monoclinic HfO₂, sulfur–hydrogen defect pair (S_{O}–Hᵢ), charge 0, spin 1/2, on the O site with 3 Hf at a mean 2.08 Å, about C1 symmetry, nucleus: O with 3 Hf at 2.05 to 2.11 Å and 1 H at 2.31 Å, 2.31 Å from the atom with the most spin | HSE (remark: this charge is never the stable one) | isotropic ¹⁷O hyperfine coupling a -5.12 MHz | axial ¹⁷O hyperfine coupling b (A∥ = a + 2b) -2.87 MHz | quadrupole coupling eQVzz/h of ¹⁷O -0.89 MHz | field-gradient asymmetry η 0.64 | net spin on the atom (in its Voronoi cell) 0.018 electrons | net s spin on the atom (in its PAW sphere) 0.001 electrons
α-Al₂O₃ [R3̄c, no. 167], fluorine–zirconium defect pair (F_{O}–Zr_{Al}), charge +1, spin 1/2, about C1 symmetry, nucleus: O with 3 Al at 1.84 to 1.95 Å and 1 Zr at 2.08 Å, 2.08 Å from the atom with the most spin | DD-PBE0 on HSE06 geometries | isotropic ¹⁷O hyperfine coupling a -0.24 MHz | axial ¹⁷O hyperfine coupling b (A∥ = a + 2b) -4.42 MHz | quadrupole coupling eQVzz/h of ¹⁷O -2.46 MHz | net spin on the atom (in its Voronoi cell) 0.048 electrons
monoclinic ZrO₂ [P2₁/c, no. 14], germanium–titanium defect pair (Ge_{Zr}–Ti_{Zr}), charge +1, spin 1/2, about C1 symmetry, nucleus: O with 1 Ti at 2.02 Å, 2 Zr at 2.23 to 2.35 Å and 1 O at 2.30 Å, with the most spin | r2SCAN on HSE06 geometries (remark: a lower, rearranged state exists; in a test radical the isotropic part was over 25% off the all-electron value) | isotropic ¹⁷O hyperfine coupling a -96.1 MHz | axial ¹⁷O hyperfine coupling b (A∥ = a + 2b) -103 MHz